First-principles data

[r2SCAN+rVV10] clean m-HfO2(-111) surface with an adsorbed Bi_4 cluster, lowest form found, unreacted with the surface (remark: this method missed its lab check): Eb/n relative to isolated adatoms (positive = attractive) = 1.32 eV, energy required to detach a single atom from the cluster onto the bare surface as an isolated adatom = 1.84 eV, energy released per atom on forming the adsorbed cluster from free gas-phase atoms (positive if exothermic) = 2.28 eV, splitting energy into 2-atom + 2-atom adsorbed clusters = 1.85 eV
[PBEsol] clean Ti-terminated TiN(111) surface with an adsorbed Mg_3 cluster, lowest form found, unreacted with the surface (remark: the same calculation in r2SCAN+rVV10 missed its lab check; the program warned about an electronic state; the slab's magnetism may be an artefact): Eb/n relative to isolated adatoms (positive = attractive) = 0.06 eV, energy required to detach a single atom from the cluster onto the bare surface as an isolated adatom = 0.15 eV
[PBEsol] cluster of 4 Ni atoms on the clean β-Si3N4(0001) surface, lowest form found, unreacted with the surface (remark: the same calculation in r2SCAN+rVV10 missed its lab check; the surface is metastable, as it has a lower form): Eb/n relative to isolated adatoms (positive = attractive) = -0.05 eV, energy required to detach a single atom from the cluster onto the bare surface as an isolated adatom = 0.06 eV, per-atom energy with the bulk metal as zero = 0.39 eV, energy released per atom on forming the adsorbed cluster from free gas-phase atoms (positive if exothermic) = 5.07 eV, splitting energy into 2-atom + 2-atom adsorbed clusters = -0.02 eV
[rev-vdW-DF2] a 4-atom Rh cluster on fluorinated α-Al2O3(0001), with 15.3 bridging F per nm², lowest form found, unreacted with the surface (remark: the same calculation in r2SCAN+rVV10 missed its lab check): Eb/n relative to isolated adatoms (positive = attractive) = 2.70 eV, energy required to detach a single atom from the cluster onto the bare surface as an isolated adatom = 3.90 eV, per-atom energy with the bulk metal as zero = 3.28 eV, energy released per atom on forming the adsorbed cluster from free gas-phase atoms (positive if exothermic) = 2.83 eV, splitting energy into 2-atom + 2-atom adsorbed clusters = 3.99 eV
[PBEsol] a 2-atom Fe cluster on monolayer MoS2, lowest form found, unreacted with the surface (remark: the same calculation in r2SCAN+rVV10 missed its lab check; rests on an intact structure that is metastable against reacting with the surface; a cluster changed between flat and heaped in this method): Eb/n relative to isolated adatoms (positive = attractive) = 0.32 eV, energy required to detach a single atom from the cluster onto the bare surface as an isolated adatom = 0.64 eV, per-atom energy with the bulk metal as zero = 2.46 eV, energy released per atom on forming the adsorbed cluster from free gas-phase atoms (positive if exothermic) = 3.19 eV
[r2SCAN+rVV10] a 5-atom W cluster on Ti(0001), lowest form found, unreacted with the surface (remark: this method missed its lab check; the slab's magnetism may be an artefact): Eb/n relative to isolated adatoms (positive = attractive) = 1.13 eV, energy required to detach a single atom from the cluster onto the bare surface as an isolated adatom = 1.25 eV, per-atom energy with the bulk metal as zero = 1.74 eV, energy released per atom on forming the adsorbed cluster from free gas-phase atoms (positive if exothermic) = 6.62 eV
[rev-vdW-DF2] Co_3 on α-cristobalite SiO2(101) with 4.9 F/nm², lowest form found, unreacted with the surface (remark: the same calculation in r2SCAN+rVV10 missed its lab check; rests on an intact structure that is metastable against reacting with the surface; the flat form isn't level): Eb/n relative to isolated adatoms (positive = attractive) = 1.94 eV, energy required to detach a single atom from the cluster onto the bare surface as an isolated adatom = 2.94 eV, per-atom energy with the bulk metal as zero = 3.08 eV, energy released per atom on forming the adsorbed cluster from free gas-phase atoms (positive if exothermic) = 2.09 eV
[PBEsol] adsorbed tungsten cluster of 5 atoms on clean MgO(100), lowest form found, unreacted with the surface (remark: the same calculation in r2SCAN+rVV10 missed its lab check): Eb/n relative to isolated adatoms (positive = attractive) = 3.97 eV, energy required to detach a single atom from the cluster onto the bare surface as an isolated adatom = 5.51 eV, per-atom energy with the bulk metal as zero = 3.53 eV, energy released per atom on forming the adsorbed cluster from free gas-phase atoms (positive if exothermic) = 5.62 eV, splitting energy into 3-atom + 2-atom adsorbed clusters = 6.09 eV